Calculated properties

Y₂O₂Te (yttrium oxytelluride) in I4/mmm, no. 139 (biaxial ε∥ = +2%, (001) plane) was studied in CHGNet 0.3.0+D3(BJ) (machine-learned potential), where its average volume per atom equals 19.0 Å³/atom.

Within GGA-PBE, Hf4ZrN5 in R-3m (-1% biaxial strain in the (0001) plane) is found to have an average volume per atom of 11.6 Å³/atom.

Within SevenNet-l3i5 (machine-learned potential), ScIn₂Al₂N₅ in R3m, no. 160 is found to have an average volume per atom of 13.5 Å³/atom.

TaNbAl₆ in Cmmm, no. 65 (biaxial ε∥ = -0.75%, (010) plane) was studied in GGA-PBEsol, where its average volume per atom equals 15.4 Å³/atom.

Within PET-OMat-S (machine-learned potential), PtGeSb₂TeSe₄ in Cm, no. 8 is found to have an average volume per atom of 26.7 Å³/atom.

Within DFT-LDA, Sn₄C₃Ge in P3m1, no. 156 (at p = 2 GPa) is found to have an average volume per atom of 18.0 Å³/atom.

Nb₂Se₃Te in P3m1, no. 156 (ordering with P3m1 symmetry, 20% of pairs unlike) was studied in PBE+D3(BJ), where its average volume per atom equals 21.5 Å³/atom.

Within r²SCAN, In₂AsN in P4̄m2, no. 115 (biaxial ε∥ = -2%, (001) plane) is found to have an average volume per atom of 21.0 Å³/atom.

YOs3Pb2 in P6/mmm (at 3 GPa) was studied in GGA-PBE, where its average volume per atom equals 20.4 Å³/atom.

NaLaHfZrO6 in I-4 was studied in GGA-PBE, where its average volume per atom equals 13.6 Å³/atom.

HfSnS₄ in P3̄m1, no. 164 was studied in r2SCAN+D3(BJ), where its average volume per atom equals 22.6 Å³/atom.

Pb₂SeS in P4/mmm, no. 123 was studied in CHGNet 0.3.0 (machine-learned potential), where its average volume per atom equals 28.5 Å³/atom.

Within PET-OMat-S (machine-learned potential), Ta5MoC3N3 in P3m1 (+1% uniaxial strain along [11-20]) is found to have an average volume per atom of 10.9 Å³/atom.

CdHgZnS₃ in P3m1, no. 156 (biaxial ε∥ = -2.4%, (0001) plane) was studied in SevenNet-0 (machine-learned potential), where its average volume per atom equals 23.7 Å³/atom.

Mg₂CdZnSe₄ in Pm, no. 6 (uniaxial [100] strain of +2%) was studied in r2SCAN+D3(BJ), where its average volume per atom equals 25.8 Å³/atom.

Within GGA-PBE, LiLaGeP₂ in Pmmm, no. 47 is found to have an average volume per atom of 19.6 Å³/atom.